Calculations on C3H11N6O3PS2 (space group P-1) with r2SCAN+rVV10 yield an energy offset between the first and second valence bands of 0.01 eV. Calculations on GeLiTe2 (space group P-1) with r2SCAN+rVV10 yield a ⟨V_Bader⟩(Li) of 4.3 Å³, a ⟨V_Bader⟩(Ge) of 19.5 Å³ and a ⟨V_Bader⟩(Te) of 44.7 Å³. With r2SCAN+U+rVV10 shifted to the HSE06 gap, we obtain for NiO4S (space group P2_1/m) a direct optical absorption onset E_onset at 1 μm⁻¹ of 5.31 eV, a theoretical blueshift of the absorption onset from the bandgap of 0.17 eV, a direct optical absorption onset E_onset at 10 μm⁻¹ of 5.46 eV, an optical absorption coefficient for vertical transitions at a wavelength of 589 nm of 0.00 per μm and an ideal solar cell efficiency for a 0.5 μm thick absorber with direct absorption only of 0.0 %. With DFT-r2SCAN, we obtain for ordered Ta0.75Nb0.25Zn2 (space group P3m1) a width of the hyperbolic frequency range of 0.00 eV and an average interband ε₂ between 800 and 2500 nm of 45. With r2SCAN+U, we obtain for NaCu(SO4)F (space group C2/c) a S–O nearest-neighbor distance of 1.47 angstrom, a Cu–F nearest-neighbor distance of 1.89 angstrom and a Na–F nearest-neighbor distance of 2.19 angstrom. Calculations on CsTlBr2 (space group R-3m) with r2SCAN+rVV10 yield a ⟨V_Bader⟩(Cs) of 40.0 Å³, a ⟨V_Bader⟩(Tl) of 34.3 Å³ and a ⟨V_Bader⟩(Br) of 43.7 Å³. Calculations on BrCl6K2Mo (space group P1) with DFT-HSE06 yield a theoretical Eg^dir of 1.39 eV. Calculations on CuPu2Si2 (space group C2/m) with DFT-r2SCAN yield a net magnetization of 2.2 μB/atom.